DFT results

According to PET-OMat-S (machine-learned potential), hcp Ir (space group P6<sub>3</sub>/mmc, hexagonal) has a Voigt–Reuss–Hill shear modulus of 121.7 GPa, a Hill Young's modulus E<sub>H</sub> of 325.6 GPa and a structural energy difference ΔE relative to the fcc phase of 80.99 meV per atom. Experimentally, Ir (Fm-3m) has a shear modulus of 209 GPa (polycrystal, 298 K). Experimentally, Ir (fcc, Fm-3m) has a Young's modulus of 517 GPa (293 K, static).
At the SevenNet-0+D3(BJ) (machine-learned potential) level, HfPtS4 (space group P2/m) shows a Voigt–Reuss–Hill shear modulus of 16.00 GPa, a Hill Young's modulus E<sub>H</sub> of 43.68 GPa and a Poisson's ratio (Voigt–Reuss–Hill average) of 0.365.
At the vdW-DF2 level, LiBr (space group F-43m, cubic) shows a ΔE relative to the B1 phase of -13.22 meV per atom.
At the r2SCAN level, CsNiSiO4 (space group P31c) shows a magnetization M of 0.0 μB per atom.
According to r2SCAN, HfSnO<sub>4</sub> (space group Cmmm, orthorhombic) (+1.2% uniaxial strain along [100]) has a calculated min. direct gap of 2.992 eV.
According to PBEsol, a sheet of MgCdCl4 has a unit-cell parameter a of 3.710 Å, a b-axis length of 6.460 Å, a nearest-neighbor distance averaged over all atoms of 2.530 Å and an out-of-plane distance between the outermost atoms of 2.849 Å.
According to PBEsol, Si<sub>2</sub>GeSn (space group P3m1, trigonal) (-0.75% uniaxial strain along [1-100]) has a DOS within ~0.2 eV of E<sub>F</sub> of 0.126 states/eV per atom, a strain-induced change in total energy of 0.355 meV per atom and an axial stress under uniaxial loading (tensile positive) of -0.603 GPa.
At the MACE-MPA-0 (machine-learned potential) level, Lu4TiO4Se4 (space group C2/m) (remark: without LO-TO splitting) shows an ω<sub>max</sub>(Γ) of 544 cm^-1.